AuAg6Zn2 (C2/m), (001) surface, 9.5 Å film by LDA (remark: doubtful: it includes the strain energy of another functional's geometry) -> surface energy 1.44 J/m2
(110) orthorhombic VPd surface (Pnma), 7.9 Å slab by HSE06 (remark: doubtful: it includes the strain energy of another functional's geometry) -> surface energy 1.86 J/m2
monoclinic MoReS3Se (P2/m), two-dimensional (2D) nanosheet, number of layers: 2 by r²SCAN+D3(BJ) -> work function 4.36 eV
tetragonal Ba2Au3Sn4Bi (P-4m2) by PBEsol -> density of states within about 0.4 eV of the Fermi level 0.368 states/eV per atom